BaAuSn (space group P6_3/mmc, hexagonal) was studied in r2SCAN meta-GGA, where its average DOS within approximately ±0.2 eV of the Fermi level equals 0.988 states/eV per atom.

Within r²SCAN+rVV10, Sn2As2STe4 (space group P-3m1, trigonal) is found to have a lowest zone-centre optic mode frequency (negative when imaginary) of -49.36 cm^-1.

Within GGA-PBEsol, ZnAlPSe (space group R3m, rhombohedral) ((0001) in-plane biaxial strain of +2.4%) is found to have a calculated min. direct gap of 1.693 eV.

Ti3S2Se4 (space group P3m1, trigonal) ((0001) in-plane biaxial strain of -0.5%) was studied in DFT-LDA, where its average volume per atom equals 18.9 Å^3/atom.